DFT results

Compound & Symmetry & Case & Functional & Remark & Result \\
\hline
MoRu2CrN4 & P3m1 & - & v2-sregTM & - & density of states within about 0.2 eV of the Fermi level 0.719 states/eV per atom \\
Ga2CuIr2CrTi2 & P-4m2 & +1.5% axial strain in the [100] direction & r²SCAN & - & density of states within about 0.2 eV of the Fermi level 0.412 states/eV per atom; spin polarisation near the Fermi level -23.99 %; largest spin moment on one atom 2.053 μB \\
Al5N2PAs2 & R3m & - & HSE06 & - & density of states within about 0.2 eV of the Fermi level 0.024 states/eV per atom \\
Sr3N2 & P-3m1 & - & r²SCAN & - & density of states within about 0.2 eV of the Fermi level 0.852 states/eV per atom \\
Au5Mn3 & Cmmm & under 6 GPa pressure & PBEsol & - & density of states within about 0.2 eV of the Fermi level 0.481 states/eV per atom; spin polarisation near the Fermi level -29.58 %; largest spin moment on one atom 3.918 μB \\
Cr2Ti2HfN5 & R3m & (0001) in-plane biaxial strain of +1.6% & PBEsol & - & density of states within about 0.2 eV of the Fermi level 0.399 states/eV per atom; spin polarisation near the Fermi level 5.53 %; largest spin moment on one atom 2.221 μB; energy relative to the unstrained cell 7.767 meV/atom; mean in-plane stress, positive in tension 8.300 GPa \\
NbCs2Cl4I2 & I4/mmm & - & r²SCAN & - & density of states within about 0.2 eV of the Fermi level 1.104 states/eV per atom \\
Al3Cu3Ir2 & P3m1 & (0001) in-plane biaxial strain of +1.5% & r²SCAN & - & density of states within about 0.2 eV of the Fermi level 0.286 states/eV per atom \\
ZrTa2Fe3 & P4/mmm & -1.2% biaxial strain in the (001) plane & AM05 & - & density of states within about 0.2 eV of the Fermi level 0.853 states/eV per atom; spin polarisation near the Fermi level 37.74 %; largest spin moment on one atom 0.692 μB; energy relative to the unstrained cell 3.936 meV/atom; mean in-plane stress, positive in tension -3.357 GPa \\
LiNi5 & P-62m & - & MS0 & - & density of states within about 0.2 eV of the Fermi level 0.949 states/eV per atom; spin polarisation near the Fermi level -67.77 %; largest spin moment on one atom 0.729 μB \\
Fe7Rh & Fm-3m & cell parameters taken from RhNi7 & PBEsol & - & density of states within about 0.2 eV of the Fermi level 1.643 states/eV per atom; spin polarisation near the Fermi level 14.86 %; largest spin moment on one atom 1.149 μB \\
Rh2PuSi2 & I4/mmm & +3% (100) biaxial strain, out-of-plane dimension fixed & PBEsol & not the ground state & density of states within about 0.2 eV of the Fermi level 1.704 states/eV per atom; spin polarisation near the Fermi level 75.00 %; largest spin moment on one atom 5.086 μB; mean in-plane stress, positive in tension 9.307 GPa \\
AlNi2 & I4/mcm & - & PBEsol & - & density of states within about 0.2 eV of the Fermi level 0.637 states/eV per atom \\
TlSrBa2O & P4/mmm & - & PBEsol & - & density of states within about 0.2 eV of the Fermi level 0.678 states/eV per atom; shear modulus (Hill average) 21.47 GPa; Young's modulus (Hill average) 54.05 GPa; elastic constant C11 61.80 GPa; elastic constant C12 15.32 GPa; elastic constant C13 30.13 GPa \\
FeCo3Si2 & C2/m & - & r²SCAN & - & density of states within about 0.2 eV of the Fermi level 0.497 states/eV per atom; spin polarisation near the Fermi level -36.39 %; largest spin moment on one atom 2.907 μB \\
NbMg2O3 & P-3m1 & - & PBEsol & - & density of states within about 0.2 eV of the Fermi level 0.164 states/eV per atom \\
Fe2La3Ge2 & Immm & - & vdW-DF-cx & - & density of states within about 0.2 eV of the Fermi level 0.872 states/eV per atom \\
In2PdLu6 & P-62m & cell parameters taken from Y6PdIn2 & r²SCAN & - & density of states within about 0.2 eV of the Fermi level 1.064 states/eV per atom \\
MgCa & Pm-3m & - & r²SCAN & - & density of states within about 0.2 eV of the Fermi level 0.840 states/eV per atom; mean Fermi velocity 6.185 10⁵ m/s; shear modulus (Hill average) 15.40 GPa; Young's modulus (Hill average) 38.71 GPa; elastic constant C11 34.60 GPa; elastic constant C12 22.46 GPa \\
Zn5Cu & Cmmm & - & SCAN+rVV10 & - & density of states within about 0.2 eV of the Fermi level 0.278 states/eV per atom \\
Ga3Fe4Ge & R3 & - & HSE06 & - & density of states within about 0.2 eV of the Fermi level 0.292 states/eV per atom; spin polarisation near the Fermi level -19.32 %; largest spin moment on one atom 2.695 μB \\
Al5NbW2 & I4/mmm & - & LDA & - & density of states within about 0.2 eV of the Fermi level 0.539 states/eV per atom \\
ordered Ta0.5Nb0.5Sn2 & I422 & - & HSE12s & - & density of states within about 0.2 eV of the Fermi level 0.493 states/eV per atom \\
TiSiC2 & Pmm2 & cell parameters taken from PbSiC2 & r²SCAN+rVV10 & - & density of states within about 0.2 eV of the Fermi level 0.503 states/eV per atom \\
ruthenium dioxide (RuO2) & C2/m & +1% (001) biaxial strain, out-of-plane dimension fixed & PBEsol & - & density of states within about 0.2 eV of the Fermi level 0.546 states/eV per atom; energy relative to the unstrained cell 3.220 meV/atom; mean in-plane stress, positive in tension 5.157 GPa \\
AlGaTl3Sb5 & Imm2 & - & OFR2 & - & density of states within about 0.2 eV of the Fermi level 0.055 states/eV per atom \\
Zn4S2SeTe & R3m & - & PBEsol & - & density of states within about 0.2 eV of the Fermi level 0.182 states/eV per atom \\
PbIn6Sr2 & P-3m1 & - & LDA & - & density of states within about 0.2 eV of the Fermi level 0.474 states/eV per atom \\
Hf3VCo4 & P4/mmm & +2% biaxial strain in the (001) plane, other dimensions held & HSE06 & - & density of states within about 0.2 eV of the Fermi level 0.285 states/eV per atom; spin polarisation near the Fermi level 55.29 %; largest spin moment on one atom 1.699 μB \\
MnHgH6 & C2/m & - & LDA & - & density of states within about 0.2 eV of the Fermi level 0.176 states/eV per atom; spin polarisation near the Fermi level -45.02 %; largest spin moment on one atom 2.840 μB \\
Al4NiY2Ge2 & I4/mmm & -3.6% (110) biaxial strain, out-of-plane dimension fixed & r²SCAN & doubtful & density of states within about 0.2 eV of the Fermi level 0.316 states/eV per atom \\
Hf2Ge & I4/mcm & (110) in-plane biaxial strain of -0.8% & EV93 & - & density of states within about 0.2 eV of the Fermi level 0.382 states/eV per atom \\